crystal & symmetry & functional & average volume per atom [A^3/atom] \\
\hline
W3Fe & R-3m & r2SCAN & 15 \\